Computed values

tetragonal Mg2Zn3O5 in I-4m2 (under biaxial strain of -1% in the (001) plane) was studied in hybrid DFT (HSE06), where its computed direct gap Eg,dir equals 3.113 eV. Experiment gives Zn0.6Mg0.4O (alloy, wurtzite, P63mc) an optical gap of 4.35 eV (film, 298 K, approximate, excitonic absorption edge, barrier layers, optical transmittance). Within DFT (LDA), Au2AgGa2 in P-3m1 is found to have a mean atomic volume of 17.8 Å³/atom. Within DFT-PBEsol, trigonal V6Sn2O in P-3m1 is found to have a lowest optical phonon frequency at Γ (imaginary shown as negative) of 125.3 cm^-1, a phonon contribution to the basal-plane electrical resistivity at room temperature of 80.87 μΩ·cm, a 300 K lattice-scattering resistivity along c of 36.28 μΩ·cm, an electron-phonon coupling strength λ of 0.311 and a mean free path of electrons at room temperature of 3.802 nm. rhombohedral Zn3CdO8 in R-3 was studied in hybrid DFT (HSE06), where its computed E_gap equals 4.16 eV.